The O_S defect (next to 1 In, 1 Mg and 2 Sc) in magnesium scandium indium sulfide MgScInS4 (Imma) (1-in-16 replacement) was studied in BLYP (remark: doubtful: it includes the strain energy of another functional's geometry), where its substitution energy equals -1.52 eV.
Within GAM, the C_i⁰ defect in C3N3Ti4V2 (P3m1) (relative to the pure elements, supercell of 48 atoms) (remark: doubtful: it includes the strain energy of another functional's geometry) is found to have a formation energy of 5.27 eV.
The Vac_Sn⁰ defect (4-fold site) in LaPdAgSn2 intermetallic (P4/nmm) (supercell of 30 atoms) was studied in r2SCAN+SOC, where its density of states within about 0.4 eV of the Fermi level equals 0.445 states/eV per atom.
Within EV93, a (110) slab of AsFeSe (P21/c) (11.8-Å-thick slab) (remark: doubtful) is found to have a largest spin moment on one atom of 2.561 μB.